Computed values

At the TASK level, monoclinic Cd3BiBr2Cl [Pm] shows a CBM effective mass of 0.16 m₀. According to AK13, monoclinic Sr2As2O2TeSe2 [C2/m] (remark: doubtful) has a CBM effective mass of 0.61 m₀.